Calculated properties

- O3S4Sr3V2 (space group P6_3, #173): r2SCAN+U and HSE06 centre of the most intense infrared absorption band 828 cm⁻¹, maximum IR mode intensity 1082 km/mol, total infrared absorption intensity 6278 km/mol, highest LO frequency of the IR-active modes 862 cm⁻¹
- InLa2O7Sb (space group Imma, #74): r2SCAN meta-GGA centre of the most intense infrared absorption band 355 cm⁻¹, maximum IR mode intensity 1459 km/mol, total infrared absorption intensity 8914 km/mol, highest LO frequency of the IR-active modes 688 cm⁻¹
- AlF7Na2Zn (space group Imma, #74): r2SCAN meta-GGA centre of the most intense infrared absorption band 615 cm⁻¹, maximum IR mode intensity 472 km/mol, total infrared absorption intensity 2642 km/mol, highest LO frequency of the IR-active modes 711 cm⁻¹
- CrO6Sc3 (space group R-3, #148): r2SCAN+U and HSE06 centre of the most intense infrared absorption band 404 cm⁻¹, maximum IR mode intensity 1523 km/mol, total infrared absorption intensity 9925 km/mol, highest LO frequency of the IR-active modes 756 cm⁻¹
- CuLa4LiO8 (space group Cmmm, #65): r2SCAN meta-GGA centre of the most intense infrared absorption band 284 cm⁻¹, maximum IR mode intensity 2302 km/mol, total infrared absorption intensity 11296 km/mol, highest LO frequency of the IR-active modes 733 cm⁻¹
- CoF5Zn (space group C2/c, #15): r2SCAN+U and HSE06 centre of the most intense infrared absorption band 572 cm⁻¹, maximum IR mode intensity 694 km/mol, total infrared absorption intensity 2280 km/mol, highest LO frequency of the IR-active modes 707 cm⁻¹
- In2N2Sr (space group P6_3/mmc, #194): r2SCAN meta-GGA centre of the most intense infrared absorption band 368 cm⁻¹, maximum IR mode intensity 3626 km/mol, total infrared absorption intensity 5684 km/mol, highest LO frequency of the IR-active modes 515 cm⁻¹
- orthorhombic La2O5Ti: r2SCAN meta-GGA centre of the most intense infrared absorption band 239 cm⁻¹, maximum IR mode intensity 2098 km/mol, total infrared absorption intensity 8741 km/mol, highest LO frequency of the IR-active modes 849 cm⁻¹
- KSbSe2 (space group P-1, #2): r2SCAN+rVV10 and r2SCAN centre of the most intense infrared absorption band 84 cm⁻¹, maximum IR mode intensity 184 km/mol, total infrared absorption intensity 831 km/mol, highest LO frequency of the IR-active modes 237 cm⁻¹
- Ba(PF6)2 (space group P1): r2SCAN+rVV10 and r2SCAN centre of the most intense infrared absorption band 803 cm⁻¹, maximum IR mode intensity 757 km/mol, total infrared absorption intensity 4501 km/mol, highest LO frequency of the IR-active modes 961 cm⁻¹
- Ag2BO2F (space group Cmcm): r2SCAN meta-GGA centre of the most intense infrared absorption band 1395 cm⁻¹, maximum IR mode intensity 2365 km/mol, total infrared absorption intensity 3553 km/mol, highest LO frequency of the IR-active modes 1536 cm⁻¹
- Al2CoCr3S8 (space group R3m, #160): r2SCAN and HSE06 centre of the most intense infrared absorption band 413 cm⁻¹, maximum IR mode intensity 1466 km/mol, total infrared absorption intensity 5673 km/mol, highest LO frequency of the IR-active modes 456 cm⁻¹
- O8P2SrTi (space group C2/c, #15): r2SCAN meta-GGA centre of the most intense infrared absorption band 927 cm⁻¹, maximum IR mode intensity 2985 km/mol, total infrared absorption intensity 14153 km/mol, highest LO frequency of the IR-active modes 1194 cm⁻¹
- Be2Ho2O7Si (space group P-42_1m, #113): r2SCAN meta-GGA centre of the most intense infrared absorption band 929 cm⁻¹, maximum IR mode intensity 1611 km/mol, total infrared absorption intensity 9340 km/mol, highest LO frequency of the IR-active modes 1108 cm⁻¹
- Rb2TeSe2 (space group Cmc21): r2SCAN+rVV10 and r2SCAN centre of the most intense infrared absorption band 184 cm⁻¹, maximum IR mode intensity 309 km/mol, total infrared absorption intensity 637 km/mol, highest LO frequency of the IR-active modes 218 cm⁻¹
- Ag2VO2(PO4) (space group C2/m): r2SCAN meta-GGA centre of the most intense infrared absorption band 973 cm⁻¹, maximum IR mode intensity 2035 km/mol, total infrared absorption intensity 8735 km/mol, highest LO frequency of the IR-active modes 1080 cm⁻¹
- erbium(III) hydroxide (Er(OH)3) (space group P6_3/m, #176): r2SCAN meta-GGA centre of the most intense infrared absorption band 154 cm⁻¹, maximum IR mode intensity 1318 km/mol, total infrared absorption intensity 3016 km/mol, highest LO frequency of the IR-active modes 3804 cm⁻¹
- AgCuLa2O2Te2 (space group P-4m2, #115): r2SCAN meta-GGA centre of the most intense infrared absorption band 273 cm⁻¹, maximum IR mode intensity 3076 km/mol, total infrared absorption intensity 5787 km/mol, highest LO frequency of the IR-active modes 504 cm⁻¹
- CaMg2Sb2 (space group P-3m1): r2SCAN+rVV10 and r2SCAN centre of the most intense infrared absorption band 228 cm⁻¹, maximum IR mode intensity 782 km/mol, total infrared absorption intensity 1617 km/mol, highest LO frequency of the IR-active modes 265 cm⁻¹
- CrInMo2O8 (space group P-3m1, #164): r2SCAN+U and HSE06 centre of the most intense infrared absorption band 808 cm⁻¹, maximum IR mode intensity 7901 km/mol, total infrared absorption intensity 11780 km/mol, highest LO frequency of the IR-active modes 970 cm⁻¹
- CdTe2Zn (space group P3m1, #156): r2SCAN+rVV10 and r2SCAN centre of the most intense infrared absorption band 160 cm⁻¹, maximum IR mode intensity 247 km/mol, total infrared absorption intensity 506 km/mol, highest LO frequency of the IR-active modes 196 cm⁻¹
- F4SbTl (space group P2_1/c, #14): r2SCAN meta-GGA centre of the most intense infrared absorption band 247 cm⁻¹, maximum IR mode intensity 250 km/mol, total infrared absorption intensity 1867 km/mol, highest LO frequency of the IR-active modes 556 cm⁻¹
- SeO2 (space group Cc): r2SCAN+rVV10 and r2SCAN centre of the most intense infrared absorption band 645 cm⁻¹, maximum IR mode intensity 304 km/mol, total infrared absorption intensity 1582 km/mol, highest LO frequency of the IR-active modes 974 cm⁻¹
- orthorhombic yttrium molybdate (space group Pbcn, #60): r2SCAN meta-GGA centre of the most intense infrared absorption band 831 cm⁻¹, maximum IR mode intensity 4125 km/mol, total infrared absorption intensity 16203 km/mol, highest LO frequency of the IR-active modes 992 cm⁻¹